formula & case & theory & remark & result \\
\hline
Al in place of one Ni atom 1.4 Å below the Al-terminated NiAl(100) surface & - & rev-vdW-DF2 & - & perpendicular height of aluminum measured from the outermost atoms of the clean surface -1.21 Å; Al displacement from the ideal lattice site 0.15 Å; closest aluminum–nickel contact distance 2.55 Å; r(Al–Al) to the nearest neighbouring Al atom 2.63 Å; AIM atomic charge q_Al 0.61 e; maximum displacement of the host atoms 0.40 Å \\
Al_Si in CoSi$_2$(111) (Si-terminated, top-plane site) & - & rev-vdW-DF2 & - & perpendicular height of aluminum measured from the outermost atoms of the clean surface 0.16 Å; Al displacement from the ideal lattice site 0.16 Å; closest aluminum–cobalt contact distance 2.38 Å; closest aluminum–silicon contact distance 2.70 Å; AIM atomic charge q_Al 1.39 e; maximum displacement of the host atoms 0.05 Å \\
one Al atom filling a monovacancy 2.5 Å beneath the Mo(111) surface & - & rev-vdW-DF2 & - & perpendicular height of aluminum measured from the outermost atoms of the clean surface -2.51 Å; Al displacement from the ideal lattice site 0.06 Å; closest aluminum–molybdenum contact distance 2.59 Å; AIM atomic charge q_Al 1.17 e; maximum displacement of the host atoms 0.08 Å \\
one substitutional aluminum atom on the molybdenum sublattice 2.4 Å below the hexagonal MoSi$_2$(10-11) surface terminated by silicon & - & rev-vdW-DF2 & - & perpendicular height of aluminum measured from the outermost atoms of the clean surface -2.39 Å; Al displacement from the ideal lattice site 0.15 Å; closest aluminum–silicon contact distance 2.57 Å; closest aluminum–molybdenum contact distance 3.01 Å; AIM atomic charge q_Al 1.75 e; maximum displacement of the host atoms 0.34 Å \\
substitutional Al at a lattice site 4.6 Å below the stepped Ir(211) surface & - & rev-vdW-DF2 & - & perpendicular height of aluminum measured from the outermost atoms of the clean surface -4.60 Å; Al displacement from the ideal lattice site 0.01 Å; closest aluminum–iridium contact distance 2.70 Å; AIM atomic charge q_Al 2.14 e; maximum displacement of the host atoms 0.02 Å \\
substitutional Al at the Ni site 1.6 Å below the Ni/Si-terminated NiSi(010) surface & indices refer to a cell with b < a < c & rev-vdW-DF2 & metastable, as a structure with a displaced host atom lies lower & perpendicular height of aluminum measured from the outermost atoms of the clean surface -1.38 Å; Al displacement from the ideal lattice site 0.32 Å; closest aluminum–nickel contact distance 2.44 Å; closest aluminum–silicon contact distance 2.47 Å; AIM atomic charge q_Al 1.81 e; maximum displacement of the host atoms 0.50 Å \\
Al in place of one Si atom 1.4 Å below the Si-terminated NiSi2(111) surface & - & rev-vdW-DF2 & - & perpendicular height of aluminum measured from the outermost atoms of the clean surface -1.45 Å; Al displacement from the ideal lattice site 0.01 Å; closest aluminum–nickel contact distance 2.38 Å; closest aluminum–silicon contact distance 2.65 Å; AIM atomic charge q_Al 1.96 e; maximum displacement of the host atoms 0.07 Å \\
Al in place of one Rh atom 0.7 Å below the stepped Rh(211) surface & - & rev-vdW-DF2 & - & perpendicular height of aluminum measured from the outermost atoms of the clean surface -0.68 Å; Al displacement from the ideal lattice site 0.06 Å; closest aluminum–rhodium contact distance 2.59 Å; AIM atomic charge q_Al 1.73 e; maximum displacement of the host atoms 0.08 Å \\
one Al atom filling a monovacancy 2.1 Å beneath the Cu(111) surface & - & rev-vdW-DF2 & - & perpendicular height of aluminum measured from the outermost atoms of the clean surface -2.04 Å; Al displacement from the ideal lattice site 0.01 Å; closest aluminum–copper contact distance 2.55 Å; AIM atomic charge q_Al 1.57 e; maximum displacement of the host atoms 0.04 Å \\